Computed values

LAK on r2SCAN geometries predicts that an In atom (with a share of the trapped electrons; neighbours O at 2.12, 2.16, 2.29 and 2.34 Å; nearest metal In at 2.75 Å; 3.36 Å from the defect) at interstitial H (charge -1; as a hydroxyl; nearest metals Zn at 2.4 Å, Ga at 2.4 Å, Zn at 2.5 Å, In at 2.7 Å and In at 2.8 Å) in amorphous InGaZnO4 (remark: such values missed their lab check, which had only other elements; a learned potential made the glass; metals trap two of the electrons, and in HSE06 such forms are almost never as stable as charge +1) has a QCC C_Q for In-115 of -277 MHz and a quadrupolar asymmetry parameter η_Q of 0.50.
r2SCAN gives an In atom (bonded to 6 O; 3.48 Å from the defect) at an O vacancy holding one H (charge -1; as H on metal; the missing O was bonded to 1 Ga and 2 Zn; nearest metals In at 1.6 Å, In at 1.8 Å, Zn at 1.9 Å, Zn at 3.5 Å and In at 3.6 Å) in amorphous 5:1:3 indium-gallium-zinc oxide (remark: such values missed their lab check, which had only other elements; a learned potential made the glass; it may ionize in a larger cell; metals trap two of the electrons, and in HSE06 such forms are almost never as stable as charge +1) a QCC C_Q for In-115 of 263 MHz and a quadrupolar asymmetry parameter η_Q of 0.54.
HSE06 on r2SCAN geometries predicts that an In atom (bonded to 5 O; 3.14 Å from the defect) at interstitial H (charge -1; as H on metal; nearest metals In at 1.8 Å, In at 2.0 Å, Ga at 2.8 Å, In at 3.1 Å and Zn at 3.2 Å) in amorphous 2:2:1 indium-gallium-zinc oxide (remark: such values missed their lab check, which had only other elements; a learned potential made the glass; usually not the lowest form at this charge) has a QCC C_Q for In-115 of 334 MHz.
r2SCAN gives an In atom (bonded to 6 O; 3.88 Å from the defect) at an O vacancy (charge 0; the missing O was bonded to 2 In and 1 Ga; nearest metals Ga at 1.6 Å, In at 2.0 Å, In at 2.2 Å, Ga at 3.0 Å and In at 3.5 Å) in amorphous In-Ga mixed oxide with a molar In-to-Ga ratio of 3:1 (remark: such values missed their lab check, which had only other elements; a learned potential made the glass) a QCC C_Q for In-115 of -102 MHz and a quadrupolar asymmetry parameter η_Q of 0.50.